First-principles data

* amorphous SiO2 surface with an OH density of 4.1 nm⁻², HfI4 adsorbed on a full inhibitor layer of trimethoxy(propyl)silane (bound by Si(nPr)(OMe)3 + H* → SiC5H13O2* + CH4O; 2.8 per nm²), less one molecule per cell,, in-plane cell area 1.45 nm²: transition-state theory on r2SCAN+rVV10 (remark: not checked against measurements; one patch of a glass that a learned potential made; the slab has a lower form; with estimated vibrations) Arrhenius desorption activation energy of the intact molecule at 250 °C 1.44 eV, log10(A_des / s⁻¹) for molecular desorption at 250 °C 18.1, log10(k_des/s⁻¹) for molecular desorption at 150 °C 1.0, log10(k_des/s⁻¹) for molecular desorption at 250 °C 4.3, log10(k_des/s⁻¹) for molecular desorption at 350 °C 6.5
* β-Si3N4(0001) with 6.0 NH2 and 6.0 NH per nm², C atom (in C8H10O2Ru; bonded to 3 H and C; one of 2 alike) of the adsorbed product of the step Ru(dmbd)(CO)3 → Ru(dmbd)(CO)2* + CO (dmbd = 2,3-dimethylbutadiene), coverage 0.67 per nm²: HSE06 ΔSCF on r2SCAN+rVV10 geometries (remark: not checked against measurements; the product may have lower forms) core-level C 1s binding-energy shift (relative to C bonded to 3 H and C in gaseous Ru(dmbd)(CO)3) -1.64 eV
* baddeleyite-type hafnia, substitutional bismuth on the hafnium site (BiHf): HSE06 (remark: a further charge may be stable; this method missed its lab check) maximum stable charge state 1 e, lowest stable defect charge state -1 e
* Σ43 (335)[1-10] symmetric tilt grain boundary in diamond-cubic Si: HSE06 (remark: not checked against measurements; the cut leaves faces that lie above the crystal's plain ones; may depend on the cell's size) separation energy 2.91 J/m2
* hexagonal cobalt [P63/mmc], randomly placed interstitial N atoms, c = 6.2/100 per lattice site, FM starting guess: PBEsol d_min(N–N) 2.53 Å, d_min(N–Co) 1.79 Å, d_min(Co–Co) 2.33 Å
* amorphous In-Ga-Zn oxide (In:Ga:Zn = 2:1:2), O atom (bonded to 1 In, 1 Ga and 2 Zn; 2.69 Å from the defect) at interstitial H (charge +1; as a hydroxyl; nearest metals Zn at 2.4 Å, In at 2.5 Å, Ga at 2.5 Å, Ga at 2.5 Å and Zn at 2.6 Å): HSE06 on r2SCAN geometries (remark: such values missed their lab check; a learned potential made the glass) ¹⁷O quadrupole coupling constant (C_Q) -1.87 MHz
* low-density non-crystalline InGaZnO4 (mass density 5.53 g/cm³), nearest metal to an H on metal at an O vacancy holding one H (charge +1): r2SCAN ΔSCF (remark: not checked against measurements; a learned potential made the glass; some sites include a lasting rearrangement of the glass) site-to-site variation (1σ) in the Ga 2p core-level shift across the 14 sites where the atom in question is Ga 0.37 eV, site-to-site variation (1σ) in the Zn 2p core-level shift across the 4 sites where the atom in question is Zn 0.18 eV
* gaseous Mg(NMe2)(OH), name: (dimethylamido)(hydroxo)magnesium: CCSD(T)//ωB97X-D3(BJ) (remark: not checked against measurements) vertical ionisation energy (VIE) 7.66 eV, EA_adiab 0.40 eV, first VDE of the corresponding monoanion 1.02 eV
* O vacancy in amorphous In–Ga–Zn–O with a cation ratio In:Ga:Zn of 1:3:2, 168-atom cell, configuration 2: r2SCAN + transition-state theory (remark: a learned potential made the glass; not checked against measurements) activation energy for defect diffusion (charge +2, 100–400 °C) 1.85 eV, log10 D0 (cm²/s), q = +2, 100–400 °C -1.0
* amorphous In-Ga-Zn oxide (In:Ga:Zn = 2:2:1), In atom (bonded to 5 O at 2.04 to 2.15 Å), defect-free, quenched sample 8: LAK on r2SCAN geometries (remark: such values missed their lab check, which had only other elements; a learned potential made the glass) nuclear quadrupole interaction constant C_Q(¹¹⁵In) 145 MHz
* cubic cobalt monosilicide [P213], randomly placed Ge atoms on Si sites, 6.2 defects per 100 lattice sites, i.e. 12% of the Si sublattice: PBEsol ρ 7.18 g cm⁻³, volume change relative to the perfect crystal with the same number of lattice sites (uncertainty at least 0.5 percentage points) 1.5 %
* gas-phase reaction RhCl → Rh + Cl: a collision-limit estimate on CCSD(T)//PBE0-D3(BJ) (remark: not checked against measurements; spin-orbit coupling is treated only roughly; a ground state's spin is unsure; the program warned about an electronic state) upper bound on log10(k∞/s⁻¹) at 200 °C -27.2, upper bound on log10(k∞/s⁻¹) at 300 °C -19.9, upper bound on log10(k∞/s⁻¹) at 400 °C -14.8